Calculated properties

When cubic AsS3 (#213) is calculated with r²SCAN+rVV10, without spin-orbit coupling, averaged at 300 K, over all directions, the average hole effective mass is 2.46 m0.
When hexagonal Ni6RuZn (#187) is calculated with r2SCAN, the max. atomic moment is 1.23 μ_B, the J_s is 0.62 T, the absolute value of the spin polarization at E_F is 37 % and the energy of the lowest non-ferromagnetic order relative to the ferromagnetic state is 28 meV per magnetic atom.
We ran r2SCAN on the (010) surface of CrW2N3 (Cmcm) and found that its workfunction is 4.53 eV.
When trigonal HfN2Zn (#156) is calculated with DD-r²SCANH with spin-orbit coupling, the theoretical band gap is 3.49 eV.